Simulation summary

At the r2SCAN+rVV10 level, Ta(110) with Si in a quarter of its top layer (remark: the added element's arrangement is assumed) shows a d-band centre of top-layer Ta relative to the Fermi level of 1.08 eV.